First-principles data

| Crystal | Symmetry | System | Functional | Result |
|---|---|---|---|---|
| InSb3S6 | Cmc21 | - | r2SCAN+rVV10 | calculated band gap 1.60 eV |
| Fe3Co4Ga(101) | P4/mmm | outermost layer half a plane of Fe, subsurface 2 Co | r2SCAN | azimuthally averaged tensile surface stress 1.3 N/m |